Simulation summary

| formula | symmetry | system | functional | remark | result |
|---|---|---|---|---|---|
| rhombohedral Br6Pb2Sn | R-3m | germanium incorporated on the tin sublattice, substitution level 1/4 | DD-r2SCANH | - | calculated largest eigenvalue gap in the neighborhood of the Fermi level 3.549 eV; calculated E_gap (HOMO-LUMO) 3.549 eV |
| GaNi2Zr | - | slab cut parallel to the (110) plane, approximately 8 Å thick, with In on the outermost Ga sites | HSE06 | - | electronic density of states near the Fermi level (within about 0.2 eV) 0.395 states/eV per atom |
| monoclinic CoPtSe4 | P2/m | isolated sheet, 3L | LDA | - | electronic density of states near the Fermi level (within about 0.2 eV) 0.584 states/eV per atom |
| cubic NiRh3 | Pm-3m | (1 1 1) face, t_film = 4.3 Å | HSE06 | - | spin polarisation near the Fermi level -23.29 %; largest on-site spin moment 1.395 μ_B |
| Fe2NiTe2 | - | gallium incorporated on the iron sublattice in a sheet, substitution level 1/8 | HSE06 | doubtful | E_vac − E_F 4.17 eV |
| rhombohedral MgSe2Sr | R-3m | - | HSE06 | - | cell volume per atom 25.3 Å³ per atom |
| rhombohedral AlC3RuTi5 | R3m | silicon incorporated on the carbon sublattice (site 3 of 3), substitution level 1/12 | optPBE-vdW | doubtful: it includes the strain energy of another functional's geometry | energy of substitution 3.56 eV |
| Ti3Ge | Cmcm | (110) surface, 10.0 Å film | HSE12s | - | electronic density of states near the Fermi level (within about 0.2 eV) 0.705 states/eV per atom |